{"formula": "a-InGaZnO4 model prepared by cooling at 270 K/ps", "case": "In atom (bonded to 5 O; 2.72 Å from the defect) at interstitial H (charge -1; as a hydroxyl; nearest metals Ga at 2.5 Å, Ga at 2.6 Å, Zn at 2.6 Å, In at 2.7 Å and Ga at 2.8 Å)", "xc": "HSE06 on r²SCAN geometries", "remark": "such values missed their lab check, which had only other elements; a learned potential made the glass; it may ionize in a larger cell; metals trap two of the electrons, and in HSE06 such forms are almost never as stable as charge +1; includes a lasting rearrangement of the glass", "¹¹⁵In quadrupolar coupling constant C_Q [MHz]": -187}
{"formula": "amorphous mixed oxide of indium, gallium and zinc in the atomic proportions 2:1:1", "case": "In atom (bonded to 5 O; to 6 O without the defect; 2.95 Å from the defect) at interstitial H (charge +1; as a hydroxyl; nearest metals Ga at 2.5 Å, In at 2.7 Å, In at 3.0 Å, In at 3.3 Å and Zn at 3.5 Å)", "xc": "LAK on r²SCAN geometries", "remark": "such values missed their lab check, which had only other elements; a learned potential made the glass", "¹¹⁵In quadrupolar coupling constant C_Q [MHz]": 298}